First-principles data

## rutile TiO2 (P42/mnm)
PET-MAD-S 1.6 (machine-learned potential) results
remark: without LO-TO splitting
highest Γ-point phonon frequency: 780 cm-1
lab value: highest zone-centre phonon = 826 cm⁻¹ (rutile, B2g, highest Raman-active mode)

## LaTiAl4 (P6/mmm), +4.5% uniaxial strain along [11-20]
PET-MAD-S 1.6 (machine-learned potential) results
remark: without LO-TO splitting
highest Γ-point phonon frequency: 356 cm-1

## LiPdGa2 (Fm-3m), at 15 GPa
PBEsol results
remark: without LO-TO splitting
highest Γ-point phonon frequency: 425 cm-1

## rhombohedral ZnNiSe2 (R-3m, rhombohedral), (0001)-plane biaxial strain: -2.4%
PBEsol results
remark: without LO-TO splitting
highest Γ-point phonon frequency: 231 cm-1

## trigonal Mn2ZnTe3 (P-3m1, trigonal)
SevenNet-l3i5 (machine-learned potential) results
remark: doubtful: it relaxed to a cell whose proportions differ from the given one's by over 8%; without LO-TO splitting
highest Γ-point phonon frequency: 122 cm-1

## cubic Sb2Ti2O7 (Fd-3m, cubic)
PBEsol results
remark: without LO-TO splitting
highest Γ-point phonon frequency: 748 cm-1

## trigonal Ga2PAs (P3m1, trigonal), 4.5 GPa
GFN1-xTB (tight binding) results
remark: without LO-TO splitting
highest Γ-point phonon frequency: 337 cm-1

## hexagonal TaCaTe3 (P63/mmc, hexagonal)
PET-OMat-S (machine-learned potential) results
remark: without LO-TO splitting
highest Γ-point phonon frequency: 165 cm-1

## cubic NbGe (Fm-3m, cubic)
LDA results
remark: without LO-TO splitting
highest Γ-point phonon frequency: 271 cm-1

## monoclinic NbV2CN2 (Pm, monoclinic)
PET-MAD-S 1.6 (machine-learned potential) results
remark: without LO-TO splitting
highest Γ-point phonon frequency: 712 cm-1

## rhombohedral MoW4 (R-3m, rhombohedral), ε_biax = +2% in the (0001) plane, all other strains zero
PET-OMAD-S (machine-learned potential) results
remark: without LO-TO splitting
highest Γ-point phonon frequency: 219 cm-1

## trigonal HgCdS2 (P3m1, trigonal), ε_biax = +2.4% in the (10-10) plane, all other strains zero
PBEsol results
remark: without LO-TO splitting
highest Γ-point phonon frequency: 269 cm-1